PBEsol run on Al2InNP2 (Imm2, no. 44), at 8 GPa (remark: without LO-TO splitting) finished: highest Γ-point phonon frequency = 767 cm⁻¹
SevenNet-l3i5 (machine-learned potential) run on La3CoSn (Pm-3m), +0.8% biaxial strain in the (111) plane (remark: without LO-TO splitting) finished: highest Γ-point phonon frequency = 150 cm⁻¹
PBEsol run on CaSr2S3 (P-3m1, no. 164) (remark: without LO-TO splitting) finished: highest Γ-point phonon frequency = 289 cm⁻¹
PBEsol run on Ag4RuTi3 (P4/mmm, no. 123) (remark: without LO-TO splitting) finished: highest Γ-point phonon frequency = 267 cm⁻¹
EAM (force field) run on AlAg5 (P4/mmm, no. 123) (remark: without LO-TO splitting) finished: highest Γ-point phonon frequency = 243 cm⁻¹
PBEsol run on Pb3GaHf2 (P-4m2, no. 115), at 3 GPa (remark: without LO-TO splitting) finished: highest Γ-point phonon frequency = 161 cm⁻¹
HSE06 run on AgCu (P63/mmc), on the lattice of SnCu (remark: without LO-TO splitting) finished: highest Γ-point phonon frequency = 202 cm⁻¹
HSE06 run on InTaO2 (R-3m, no. 166) (remark: without LO-TO splitting) finished: highest Γ-point phonon frequency = 491 cm⁻¹
HSE06 run on RbCsTe2 (Pmc21, no. 26), -2% biaxial strain in the (001) plane (remark: without LO-TO splitting) finished: highest Γ-point phonon frequency = 179 cm⁻¹
PET-OMat-S (machine-learned potential) run on AlOsMn (P4/nmm, no. 129), -2% uniaxial strain along [100] (remark: without LO-TO splitting) finished: highest Γ-point phonon frequency = 360 cm⁻¹
PBEsol run on Ca4PAsBr2 (P2/m) (remark: without LO-TO splitting) finished: highest Γ-point phonon frequency = 272 cm⁻¹
BEEF-vdW run on Ni3Si (Pm-3m) (remark: without LO-TO splitting) finished: highest Γ-point phonon frequency = 317 cm⁻¹